Crystal & Symmetry & Method & Remark & Result \\
\hline
Ta2Si & I4/mcm, tetragonal & r2SCAN & not checked against measurements & area-normalized bulk ballistic conductance G_bal/A along [110] at 300 K 0.409 ×10¹⁵ S/m² \\
Nb3Al & Pm-3n, cubic & PBEsol on rescaled r2SCAN geometries & not checked against measurements & area-normalized bulk ballistic conductance G_bal/A along [111] at 300 K 1.00 ×10¹⁵ S/m² \\